scalar-relativistic r2SCAN run on free pair of neutral silicon and silver atoms, lowest state found, V(r)/(Z_1Z_2e²/4πε_0r) (remark: not checked against measurements) finished: screening function (0.5 Å apart) = 0.0647, screening function (0.6 Å apart) = 0.0445, screening function (0.7 Å apart) = 0.0318, screening function (0.8 Å apart) = 0.0230, screening function (0.9 Å apart) = 0.0158, screening function (1 Å apart) = 0.0107
HSE06 run on interstitial hydrogen in amorphous gallium zinc oxide (Ga:Zn = 2:1), EF − E_CBM = 0, Δμ = 0 with respect to ½H2 (remark: a learned potential made the glass; the activation energy is too high, to judge by measurements) finished: standard deviation over samples of the lowest formation energy plus long-range migration barrier (charge +1) = 0.17 eV
ωB97M-V//ωB97X-D3(BJ) run on gas-phase DEA reaction GaCl(PH3) + e⁻ → Ga(PH3)⁻ + Cl (remark: not checked against measurements) finished: thermochemical threshold energy at 0 K = 4.50 eV
PBEsol run on NiAl(110)/Ru(0001) coincidence interface containing interstitial hydrogen, one solute per 0.93 nm² of interface, lattice-matched at 8:15 surface cells with a 30° twist, mismatch strain of -0.2% and -2.2% taken up by Ru (remark: the same calculation in r2SCAN missed its lab check; an idealized interface, with no sites tried inside the Ru; the conductor would break within itself first) finished: Rice-Wang change in the work of separation per solute atom (negative if embrittling) (solute on the Ru fracture surface) = -0.69 eV
RPBE//rev-vdW-DF2 run on elementary step AlHBr2* + * → AlHBr* + Br* on Al3Ta(110) with Al termination finished: activation barrier from the adsorbed reactant = 0.54 eV, energy of the transition state relative to the gas-phase reactant = -1.06 eV
r2SCAN on r2SCAN+rVV10 geometries run on lanthanum replacing hafnium paired with a vacancy of oxygen at the 180-degree domain wall on (100) in polar orthorhombic (Pca21) HfO2, wall without tetragonal-mode reversal or polar-layer shift, moving with O kept inside its metal tetrahedron, one q = +1 complex per 51 Å² of wall, located at (0, 0, 0) and (0.25, -0.25, -0.25) in the non-polar parent cell, 3-fold O site (remark: not checked against measurements; depends on the cell's width) finished: barrier for the same area of wall without the defect = 0.321 eV
PBEsol (partly with r2SCAN force constants) + T-matrix and Boltzmann transport run on zinc-blende InP, substitutional antimony on the indium site (Sb_In), charge state +1, 1 unpaired electron, free-carrier scattering neglected, defect concentration 1 × 10²⁰ cm⁻³ (remark: the same calculation in r2SCAN missed its lab check on dopants that give free carriers; the defect's scattering is probably a little low; leaves out scattering by the defect's spin or reorientation; from a small supercell, whose images affect the defect strongly) finished: mean phonon-defect scattering rate from the force-constant change alone (0.5 THz) = 0.21 ns⁻¹, mean phonon-defect scattering rate from the force-constant change alone (1 THz) = 6.8 ns⁻¹, mean phonon-defect scattering rate from the force-constant change alone (1.5 THz) = 72 ns⁻¹, mean phonon-defect scattering rate from the force-constant change alone (2 THz) = 31 ns⁻¹, mean phonon-defect scattering rate from the force-constant change alone (3 THz) = 4.1 ns⁻¹
PBEsol+SOC + Landauer transport run on the (30-32)[1-210] symmetric tilt grain boundary in hcp Os (remark: the same calculation in r2SCAN missed its lab check) finished: specific resistance = 1.07 fΩ m², mean electron reflection probability = 56.4 %, Landauer conductance per area = 0.5284 ×10¹⁵ S/m²
LDA on r2SCAN+rVV10 geometries run on isolated slab with 2 metal-atom layers built from bulk ferroelectric Pca21 Hf0.5Zr0.5O2 in the (111) orientation, polar axis along c, alternating Hf and Zr planes, 1 OH⁻ adsorbed on the positive surface and 1 H⁺ on the negative surface per 45 Å² cell (remark: not checked against measurements) finished: surface energy (mean of both faces, relative to the crystal and free H2O at 0 K) = 1.14 J/m², energy relative to the bulk monoclinic (P21/c) phase and free H2O at 0 K = 846.8 meV per cation, energy of the crystal that it was cut from relative to the bulk monoclinic (P21/c) phase = 43.3 meV per cation, energy change from the bare film (per pair of charges put on the faces, taking up H2O, negative if favorable) = -1.925 eV
transition-state theory on optB88-vdW//r2SCAN+rVV10 run on amorphous HfO2 with 6.7×10¹⁴ OH/cm², HCOOH adsorbed, 10 Pa gas pressure, 1.19 nm² cell (remark: not checked against measurements; one patch of a glass that a learned potential made) finished: log10 of the equilibrium fractional coverage by the intact molecule, ignoring reactions (250 °C) = -2.0
HSE06-D3(BJ)//r2SCAN+rVV10 run on clean Si(001)-2x1, reaction Si2H6(g) → Si2H5* + H* (dissociative adsorption) at the two atoms of one dimer (bare Si and bare Si), surface cell area 2.36 nm² (remark: not checked against measurements) finished: adsorption energy before reaction (negative if bound) = -0.83 eV, reaction energy (from the separated reactants to the product) = -2.69 eV
rev-vdW-DF2 run on step from cyclo[C(CH2CH3)(O)CHCHCHCH]* and O* (initial state) to cyclo[C(CH2CH3)(O)CCHCHCH]* and OH* (final state) on the Ru(10-15) facet (remark: this method missed its lab check) finished: activation barrier from the separately adsorbed reactants = 1.53 eV
a collision-limit estimate on r2SCAN-D4//PBE0-D3(BJ) run on the gas-phase reaction AsH → As + H (remark: not checked against measurements) finished: log10 of an upper bound on the high-pressure rate constant in s⁻¹ (200 °C) = -15.9, log10 of an upper bound on the high-pressure rate constant in s⁻¹ (300 °C) = -10.5, log10 of an upper bound on the high-pressure rate constant in s⁻¹ (400 °C) = -6.7
RPBE ΔSCF on r2SCAN+rVV10 geometries run on bare RuAl (110) substrate, C atom (in C4H10AlO; bonded to 3 H and Al) of reacted AlMe2(OiPr) (split into C4H10AlO (on Al and Ru) and CH3 (on Ru)), surface coverage 1.00 nm⁻² (remark: its lab check passed, but had no case like this; other products may be lower; the hole is probably overscreened in this small cell) finished: core-level C 1s binding energy (from the Fermi level, calibrated to one measured line) = 283.68 eV
r2SCAN+rVV10 run on P2O5-SiO2 glass with an atomic ratio Si:P of 8:1 (model composition Si32P4O74), reaction Si-O + HCl → Si-Cl + H-O of one molecule with one Si-O bond, molecule alongside, prior to cleavage of one 1.63 Å bond chosen for its low-lying saddle point, between the attacked Si (bonded to 4 O) and the leaving O (bonded to 2 Si, angle at O 127°) (remark: the glass is a bond-switching model) finished: distance from the attacked Si to the leaving O = 1.64 Å, distance from the attacked Si to the molecule's Cl = 3.91 Å, distance from the molecule's Cl to the transferred H = 1.29 Å, distance from the leaving O to the transferred H = 1.91 Å
PBEsol run on rutile TiO2 with 1 In for Ti and 1 interstitial H in 8 formula units, lowest arrangement found, stress-free, space group P1, the ideal rutile cell's axes a ≤ b (remark: not checked against measurements; undoped rutile TiO2 comes out much too soft; includes local shifts around the defects) finished: mean polar displacement of Ti along a = 0.071 Å, mean polar displacement of Ti along b = 0.019 Å, mean polar displacement of Ti along c = 0.014 Å, ionic polarization from formal charges = 12.8 μC/cm²
ωB97M-V//ωB97X-D3(BJ) run on gaseous Ge(SH)4, name: tetrakis(sulfanyl)germane finished: S 3p share of the orbital emptied by vertical ionization = 100 %, root-mean-square radius of the orbital emptied by vertical ionization = 2.5 Å
r2SCAN ΔSCF run on 4H-SiC, oxygen–phosphorus complex (O_i–P_Si), 4H polytype, charge +1, on the Si site with 4 C at 1.88 to 1.89 Å and the C site with 4 Si at 1.88 to 1.90 Å, atom: C with 1 O at 1.40 Å, 1 P at 1.78 Å and 2 Si at 1.87 to 1.91 Å, 1.4 Å from the defect (remark: such values missed their lab check) finished: core-level C 1s binding-energy shift (relative to the same site in the perfect crystal) = 2.20 eV, core-level C 1s binding-energy shift (relative to the mean over C's sites in the perfect crystal) = 2.17 eV, initial-state part of the C 1s shift (relative to the same site in the perfect crystal) = 2.02 eV, final-state (screening) part of the C 1s shift (relative to the same site in the perfect crystal) = 0.18 eV
HSE06 on r2SCAN geometries run on InGaZnO4 in the amorphous state, H on metal at an O vacancy holding one H (charge +1) (remark: such values missed their lab check, which had only other elements; a learned potential made the glass; some sites aren't minima in HSE06; some sites include a lasting rearrangement of the glass) finished: size of the quadrupole coupling C_Q of ²H (mean over the 8 sites where it's bonded to 2 In) = 0.053 MHz, size of the quadrupole coupling C_Q of ²H (mean over the 7 sites where it's bonded to 1 In and 1 Ga) = 0.058 MHz, size of the quadrupole coupling C_Q of ²H (mean over the 3 sites where it's bonded to 1 In, 1 Ga and 1 Zn) = 0.062 MHz, size of the quadrupole coupling C_Q of ²H (mean over the 9 sites where it's bonded to 1 In and 1 Zn) = 0.055 MHz, size of the quadrupole coupling C_Q of ²H (mean over the 3 sites where it's bonded to 1 In and 2 Zn) = 0.036 MHz, size of the quadrupole coupling C_Q of ²H (mean over the 3 sites where it's bonded to 2 Zn) = 0.063 MHz
HSE06 run on CuAu-I ordered In0.5Ga0.5As, indium vacancy (V_In), total magnetization (μB): 1 for q = 0, 2 for q = -1 finished: mass-weighted displacement ΔQ between the charge states (0/-1) = 7.57 amu^½ Å, largest displacement of an atom between the charge states (0/-1) = 0.47 Å
r2SCAN+rVV10 run on p(2×1)-O/Mo(110) (0.5 ML, threefold hollow), surface Mo atom (bonded to O and 10 Mo, and to As of the adsorbate; 1.1 Å below the adsorbate-free surface's top heavy atom) beside intact adsorbed AsH3, surface coverage 0.89 nm⁻² (remark: at best metastable, as a reacted form is lower) finished: bond length Mo-O = 2.14 Å, shortest bond length Mo-Mo = 2.60 Å, longest bond length Mo-Mo = 3.24 Å, bond length Mo-As (to the adsorbate) = 2.64 Å
PBE0-D3(BJ)//ωB97X-D3(BJ) run on gaseous P(OEt), name: ethoxophosphorus (remark: the singlet is spin-contaminated, so the true gap is probably about twice this) finished: electronic energy of the singlet relative to the triplet = 0.25 eV
DD-PBE0 on r2SCAN geometries run on interstitial Al in amorphous Al2O3, charge +1, Fermi level at the gap centre, ⟨lowest-energy site⟩ averaged over the simulation cells (remark: not checked against measurements; a learned potential made the glass) finished: solution energy (against a free Al atom) = -4.11 eV
rev-vdW-DF2 run on Pd(100) with subsurface interstitial O, O in its lowest-energy position at 2.15–4.3 Å depth, 1.6 atoms nm⁻² (remark: this method missed its lab check on pure metals) finished: absorption energy (O taken from gaseous H2O minus H2, negative if exothermic) = 2.82 eV, energy relative to O on the surface = 1.88 eV
RPBE on rescaled r2SCAN geometries run on ZrN (space group Fm-3m), free-standing 0.66 nm thick (111) film, 5 atomic layers, both faces Zr-terminated (remark: not checked against measurements) finished: excess energy over the bulk crystal (0 K, surplus atoms referred to Zr metal) = 0.394 eV/atom, excess energy per nominal surface area (0 K, surplus atoms referred to Zr metal) = 1.71 J/m²
PBEsol run on perovskite SrTiO3 with 2 La for Sr and 2 Ga for Ti in 8 formula units, one quasi-random cell, stress-free, space group Cm, pseudocubic axes a ≤ b ≤ c (remark: not checked against measurements; functionals disagree on whether it's polar; the cell is polar, so this may be a frozen ferroelectric's response; omits the quantum motion that keeps real SrTiO3 non-polar; includes local shifts around the defects) finished: ionic polarization from formal charges = 4.1 μC/cm²
r2SCAN run on amorphous Ga-Zn oxide (Ga:Zn = 1:2), Zn atom (bonded to 4 O; 3.23 Å from the defect) at interstitial H (charge +1; as a hydroxyl; nearest metals Zn at 2.3 Å, Zn at 2.4 Å, Ga at 2.5 Å, Zn at 2.5 Å and Zn at 2.6 Å) (remark: not checked against measurements; a learned potential made the glass; without the cell's charged background, about 0.2 eV higher per unit of positive charge; with the core hole its sign may differ) finished: initial-state Zn 1s binding-energy shift (relative to its element's mean in the defect-free film) = -0.44 eV, initial-state Zn 1s binding-energy shift (relative to the same atom without the defect) = -0.04 eV
PBEsol ΔSCF on r2SCAN+rVV10 geometries run on hydroxylated α-Al2O3(0001) surface with 15.3 bridging OH groups per nm², O atom (in CH4AlO; bonded to H and Al; accepting an H bond from O) of the adsorbed product of the step O-AlMe2* + H2O → O-AlMe(OH)* + CH4 (earlier: AlMe3 monomer binds at O-H and loses Me as CH4), surface coverage 0.73 nm⁻² (remark: its lab check passed, but had no case like this; the product may have lower forms) finished: core-level O 1s binding energy (from the vacuum level of the adsorbate-free surface, calibrated to one measured line) = 535.30 eV, core-level O 1s binding-energy shift (relative to the substrate's own line) = 0.96 eV
HSE06 on r2SCAN geometries run on amorphous multicomponent oxide with In, Ga and Zn cations in a mole ratio of 2:1:2, Ga atom (bonded to 4 O at 1.83 to 1.86 Å), defect-free, melt-quenched sample 2 (remark: such values missed their lab check; a learned potential made the glass; the sign means little, as η is near 1) finished: quadrupole coupling C_Q of ⁷¹Ga = 10.3 MHz
optB88-vdW//rev-vdW-DF2 run on VF4 (space group P21/c) (remark: not checked against measurements; has imaginary modes; open d shells are described poorly without a U) finished: harmonic enthalpy of formation at 298 K (from solid V and F2 gas at 1 bar) = -2.956 eV/atom
r2SCAN+rVV10 with HSE06 band edges run on wurtzite CdS (space group P63mc), interstitial Mo, in the growth that favours it most, with chemical potentials relative to the elements of 0 eV for Mo (remark: a lower state may be missing; an unsure finite-size correction; not checked against measurements) finished: formation energy with Fermi level at valence band top (charge +4) = 0.00 eV, formation energy with Fermi level at valence band top (charge +3) = -0.73 eV, formation energy with Fermi level in mid gap = 2.61 eV
r2SCAN run on MoP (molybdenum phosphide) (space group P-6m2, no. 187), isolated [0001] nanowire with a diameter of 1.56 nm, made, 42-atom Mo21P21 repeat unit (remark: not checked against measurements; magnetic here, unlike the bulk, perhaps spuriously) finished: excess energy over the bulk crystal (0 K) = 0.553 eV/atom, excess energy per nominal surface area (0 K) = 2.39 J/m²